DFT results

Within r2SCAN, BiAgK2Rb3Sb (R3m) is found to have a highest Gamma-point phonon wavenumber of the calculated cell of 173.6 cm⁻¹ and a formation energy referenced to the R-3m phases of Rb3K2AgSb2 and Rb3K2AgBi2 of 0.678 meV/atom.